Calculated properties

formula & space group & theory & shear modulus (Hill average) [GPa] & Young's modulus (Hill average) [GPa] & elastic constant C11 [GPa] & elastic constant C12 [GPa] & elastic constant C44 [GPa] & Poisson's ratio (Hill average) \\
\hline
Ag3PS4 & P-43m & vdW-DF-cx & 10.86 & 30.74 & 70.97 & 55.38 & 13.56 & 0.415 \\